TM gives MoOBrCl3 (P1) (remark: doubtful: it includes the strain energy of another functional's geometry) a formation energy referenced to the I4 phases of MoOBr4 and MoOCl4 of 1.592 meV per atom.